HSE06 hybrid DFT gives regular Si-Si bonding site near the interface of Si(001) with Si4O5N2 (1.0 Å into the Si from interface 1, total charge +1, reaction: among the atoms of Si-H-Si, a step that breaks Si-H and Si-H and forms Si-Si and O-H) (remark: one path at one site in one model; the products have a lower arrangement; not checked against measurements) an energy difference between final and initial states, E_f − E_i of 1.26 eV.

r2SCAN meta-GGA gives a dangling bond on an N atom bonded to two Si, near Si3N4/polar-GaN interfaces (2.4 Å into the amorphous Si3N4 from interface 2, the N face, (000-1), of GaN against Si3N4, total charge +1, reaction: N-H + H on an anion → bare N + H2) (remark: one path at one site in one model; not checked against measurements) an energy difference between final and initial states, E_f − E_i of 2.07 eV.

HSE06 hybrid DFT gives DB_N (back bonds to two Si) near the Si(110)/SiO2 interface (nitrided SiO2) (0.3 Å into the amorphous SiO2 from interface 2, total charge +1, reaction: among the atoms of N-H + H on an anion, a step that breaks Si-Si, Si-H, Si-H and N-H and forms Si-N, Si-Si and H-H) (remark: one path at one site in one model; not checked against measurements) an energy difference between final and initial states, E_f − E_i of 0.34 eV.

RPBE gives a N3≡Ga• dangling bond near the Si3N4/Al0.25Ga0.75N polar-face interfaces (0.6 Å into the Al0.25Ga0.75N from interface 1, the metal face, (0001), of Al0.25Ga0.75N against Si3N4, total charge 0, reaction: among the atoms of Ga• + HF, a step that breaks Al-H and N-H and forms H-H) (remark: one path at one site in one model; a carrier stays in the bands, so the reacting atoms have another charge; not checked against measurements) an energy difference between final and initial states, E_f − E_i of 0.80 eV.

r2SCAN meta-GGA predicts that a Si dangling bond (backed by one Ge, one O and one Si) near the interface of HfO2/SiO2 on Si0.75Ge0.25(001) strained to Si (0.6 Å into the Si0.75Ge0.25 from interface 1, the upper (001) face of Si0.75Ge0.25 against SiO2, total charge 0, reaction: Si• + HCl → Si-Cl + H) (remark: one path at one site in one model; the molecule starts bonded to another atom; the released atom ends up bonded, not free; an end point may not be fully relaxed; the products have a lower arrangement; not checked against measurements) has an energy difference between final and initial states, E_f − E_i of 0.58 eV.

LC-ωPBE predicts that a Si dangling bond (backed by three C) near the interface of Al2O3 on 4H-SiC(0001) (0.8 Å into the 4H-SiC from interface 1, the Si face, (0001), of 4H-SiC against Al2O3, total charge 0, reaction: Si• + HF → Si-F + H) (remark: one path at one site in one model; not checked against measurements) has an energy difference between final and initial states, E_f − E_i of 0.15 eV.

HISS predicts that vacant O site near the boundary between non-crystalline Al2O3 and non-crystalline InGaZnO4 (1.2 Å into the amorphous Al2O3 from interface 1, total charge +1, reaction: H in the O vacancy → the vacancy + H on a nearby anion) (remark: one path at one site in one model; the reactants have a lower arrangement; the products have a lower arrangement; not checked against measurements) has an energy difference between final and initial states, E_f − E_i of 1.04 eV.

r2SCAN meta-GGA gives N-vacancy defect near the interface between Si2N2O and Si(001) (0.4 Å into the amorphous Si2N2O from interface 1, total charge +1, reaction: among the atoms of the N vacancy + H2, a step that breaks Si-Si and H-H and forms Si-H, Si-H and Si-H) (remark: one path at one site in one model; the H2 is bound to the site; the start is hardly a minimum; not checked against measurements) an energy difference between final and initial states, E_f − E_i of -1.89 eV.

HISS gives N-vacancy defect near the interface between Si3N4 and Si(001) (0.1 Å into the Si from interface 1, total charge +1, reaction: among the atoms of the N vacancy + H2, a step that breaks H-H and forms Si-H and Si-H) (remark: one path at one site in one model; not checked against measurements) an energy difference between final and initial states, E_f − E_i of -2.16 eV.

RPBE predicts that a regular Si-O bond near the interface of amorphous SiO2 on amorphous InGaZnO4 (model 2) (2.1 Å into the amorphous SiO2 from interface 1, total charge 0, reaction: Si-O + a free H atom → Si• + H-O) (remark: one path at one site in one model; an end point may not be fully relaxed; the path dips below its end; not checked against measurements) has an energy difference between final and initial states, E_f − E_i of 0.18 eV.

HISS gives vacant O site near the boundary between non-crystalline La2O3 and non-crystalline SiO2 (0.5 Å into the amorphous La2O3 from interface 1, total charge +2, reaction: H in the O vacancy + H on a nearby anion → the vacancy + H2) (remark: one path at one site in one model; the end is hardly a minimum; not checked against measurements) an energy difference between final and initial states, E_f − E_i of 3.79 eV.

RPBE predicts that a regular Si-Si bond near the interface of SiO2 on relaxed Si0.25Ge0.75(001) (0.7 Å into the Si0.25Ge0.75 from interface 2, total charge 0, reaction: Si-Si + H2 → Si-H + H-Si) (remark: one path at one site in one model; not checked against measurements) has an energy difference between final and initial states, E_f − E_i of -0.35 eV.

HISS predicts that a regular Zn-O bond near the interface of amorphous HfO2 on amorphous InGaZn4O7 (1.9 Å into the amorphous InGaZn4O7 from interface 2, total charge 0, reaction: among the atoms of Zn-O + HF, a step that breaks Zn-O, Zn-F, O-Hf, Hf-O and O-H and forms Zn-F, O-Hf, O-H and Hf-O) (remark: one path at one site in one model; may include a change elsewhere in the stack; not checked against measurements) has an energy difference between final and initial states, E_f − E_i of 0.41 eV.

HISS gives an O vacancy near the interface of amorphous Al2O3 on bixbyite In2O3(001) (1.1 Å into the amorphous Al2O3 from interface 2, total charge +1, reaction: H in the O vacancy → the vacancy + H on a nearby anion) (remark: one path at one site in one model; an end point may not be fully relaxed; the path dips below its start; the products have a lower arrangement; not checked against measurements) an energy difference between final and initial states, E_f − E_i of 1.00 eV.

HISS gives an As dangling bond, one As, one Ga and one In backbond, near the Al2O3/In0.5Ga0.5As(001) interface with As-terminated In0.5Ga0.5As (1.3 Å into the In0.5Ga0.5As from interface 1, the upper As-terminated (001) face of In0.5Ga0.5As against Al2O3, total charge 0, reaction: As-H → bare As + H in a nearby bond) (remark: one path at one site in one model; the bonds that change differ from those named; not checked against measurements) an energy difference between final and initial states, E_f − E_i of 0.53 eV.

RPBE predicts that the O_3≡Ge• center near the Ge(001)/nitrided GeO2 interface (5.1 Å into the amorphous GeO2 from interface 1, total charge 0, reaction: Ge• + H2 → Ge-H + H) (remark: one path at one site in one model; the end was held apart, and is no minimum; not checked against measurements) has an energy difference between final and initial states, E_f − E_i of 1.21 eV.

RPBE predicts that a near-interface Si dangling bond with one Si–Si and two Si–O back bonds in a stack of SiO2 on Si0.75Ge0.25(110) coherently strained to Si (1.4 Å into the amorphous SiO2 from interface 1, total charge 0, reaction: Si• + H2O → Si-OH + H) (remark: one path at one site in one model; the released atom ends up bonded, not free; an end point may not be fully relaxed; the path dips below its start; not checked against measurements) has an energy difference between final and initial states, E_f − E_i of -0.53 eV.

HSE06 hybrid DFT predicts that a N3≡Ga• dangling bond near the SiO2/GaN polar-face interfaces (0.7 Å into the GaN from interface 1, the Ga face, (0001), of GaN against SiO2, total charge 0, reaction: among the atoms of Ga• + HF, a step that breaks N-Ga, Ga-F and O-H and forms Ga-H, Ga-F and Ga-O) (remark: one path at one site in one model; not checked against measurements) has an energy difference between final and initial states, E_f − E_i of 1.37 eV.

HSE06 hybrid DFT gives a Si dangling bond back-bonded to three Si atoms near the Al2O3/Si(001) interface (0.9 Å into the Si from interface 1, the upper (001) face of Si against Al2O3, total charge 0, reaction: Si• + HF → Si-F + H) (remark: one path at one site in one model; the start was held apart, and is no minimum; the released atom ends up bonded, not free; the path dips below its start; not checked against measurements) an energy difference between final and initial states, E_f − E_i of 0.14 eV.

r2SCAN meta-GGA predicts that three-coordinated Si defect (2 × Si, 1 × O neighbors) near the interface of Si(001) with a SiO2/HfO2 stack, SiO2 next to the Si (0.5 Å into the Si from interface 4, the lower (001) face of Si against SiO2, total charge 0, reaction: Si-H + H2O → Si-OH + H2) (remark: one path at one site in one model; the products have a lower arrangement; not checked against measurements) has an energy difference between final and initial states, E_f − E_i of 1.00 eV.

HSE06 hybrid DFT gives normal Hf-O bond near the interface of a-HfO2 on a-InGa3Zn2O8 (3.0 Å into the amorphous HfO2 from interface 1, total charge 0, reaction: among the atoms of Hf-O + HF, a step that breaks O-Hf, O-H, O-Hf, O-Hf, Hf-O, Hf-O and Hf-F and forms Zn-O, O-Hf, O-Hf, O-Hf, O-Hf, O-Hf, O-H, Hf-F, Hf-O, Hf-F and Hf-O) (remark: one path at one site in one model; may include a change elsewhere in the stack; not checked against measurements) an energy difference between final and initial states, E_f − E_i of 0.04 eV.

HSE06 hybrid DFT gives vacant O site near the boundary between non-crystalline HfO2 and non-crystalline In3GaZn2O8 (2.8 Å into the amorphous In3GaZn2O8 from interface 2, total charge +1, reaction: H in the O vacancy → the vacancy + H on a nearby anion) (remark: one path at one site in one model; the reactants have a lower arrangement; the products have a lower arrangement; not checked against measurements) an energy difference between final and initial states, E_f − E_i of 0.19 eV.

RPBE predicts that vacant O site near the boundary between non-crystalline HfO2 and non-crystalline InGaZnO4 (6.7 Å into the amorphous InGaZnO4 from interface 2, total charge 0, reaction: the O vacancy + H2 → 2 H on its cations) (remark: one path at one site in one model; may include a change elsewhere in the stack; the reactants have a lower arrangement; the products have a lower arrangement; not checked against measurements) has an energy difference between final and initial states, E_f − E_i of -0.26 eV.

r2SCAN+rVV10 gives a near-interface N dangling bond back-bonded to three Al atoms in Al2O3/Al0.25Ga0.75N(0001) (1.1 Å into the Al0.25Ga0.75N from interface 2, the N face, (000-1), of Al0.25Ga0.75N against Al2O3, total charge 0, reaction: N• + H2 → N-H + H) (remark: one path at one site in one model; the start was held apart, and is no minimum; the H2 is bound to the site; the released atom ends up bonded, not free; not checked against measurements) an energy difference between final and initial states, E_f − E_i of -0.66 eV.